Computed values

1. NiSi (Pnma, no. 62), freestanding 0.77 nm (100) film, 12-atomic-layer slab, both surfaces Si-terminated, unrelaxed spacing of 0.87 Å to the subsurface Ni layer, ordered F adlayer (5.4 atoms/nm²) on the top surface, T = 300 K, transport along [001]: RPBE on rescaled r2SCAN geometries (remark: not checked against measurements) ballistic conductance normalised to width 4.33 G₀/nm, ballistic conductance normalised to cross-sectional area 0.430 ×10¹⁵ S/m², ballistic conductance per unit area relative to bulk 0.878, electrical conductivity normalized to the bulk value for the same constant relaxation time 0.399, ballistic conductance relative to the clean film along the same crystal direction 1.12